[B2GP-PLYP-D3(BJ)//ωB97X-D3(BJ)] gaseous SnI4, name: tin tetraiodide (remark: not checked against measurements; probably a little low, as the bonds to iodine come out too short): vertical electron affinity = 1.80 eV, vertical photodetachment energy of the anion = 2.94 eV
[ωB97M-V//ωB97X-D3(BJ)] gaseous Ni(MeCp)(OH), name: hydroxo(methylcyclopentadienyl)nickel (remark: not checked against measurements; the double hybrid and the other functionals disagree): vertical electron affinity = 0.61 eV, adiabatic electron affinity = 1.00 eV, vertical photodetachment energy of the anion = 1.63 eV
[CCSD(T)//ωB97X-D3(BJ)] gaseous InBrI, name: bromoiodoindium (remark: not checked against measurements; probably a little low, as the bonds to iodine come out too short): vertical electron affinity = 2.69 eV, vertical photodetachment energy of the anion = 3.60 eV
[ωB97M-V//ωB97X-D3(BJ)] gaseous TeI4, name: tellurium tetraiodide (remark: not checked against measurements; probably a little low, as the bonds to iodine come out too short): vertical electron affinity = 2.48 eV, vertical photodetachment energy of the anion = 4.09 eV
[r²SCAN-D4//ωB97X-D3(BJ)] gaseous CrO2Me2, name: dimethyldioxochromium (remark: not checked against measurements): vertical electron affinity = 1.71 eV, adiabatic electron affinity = 2.30 eV
[CCSD(T)//ωB97X-D3(BJ)] gaseous SiF2, name: silicon difluoride (remark: not checked against measurements): vertical electron affinity = 0.13 eV, vertical photodetachment energy of the anion = 0.43 eV
[CCSD(T)//ωB97X-D3(BJ)] gaseous TaCl3, name: tantalum trichloride (remark: not checked against measurements; a ground state's spin is unsure; spin-contaminated): vertical electron affinity = 1.14 eV
[B2GP-PLYP-D3(BJ)//ωB97X-D3(BJ)] gaseous PbI4, name: lead tetraiodide (remark: not checked against measurements; probably a little low, as the bonds to iodine come out too short): vertical electron affinity = 2.77 eV, vertical photodetachment energy of the anion = 3.67 eV